When WGaCl6 in No. 11 is calculated with r2SCAN+U+rVV10, the net magnetization is 0.00 μB per atom.

When BeMnCrO4 in P21/c is calculated with r2SCAN+U, the atomic volume is 9.2 Å³ per atom.

When Ta2TlO4F3 in No. 140 is calculated with r2SCAN+rVV10, the crystal density is 7.49 g/cm3, the E_compound − E_competing phases is 95 meV per atom and the cohesion energy is 6.27 eV per atom.

We ran r2SCAN meta-GGA on Mn3Rb2S4 in No. 72 and found that its calculated minimum direct energy gap is 2.36 eV.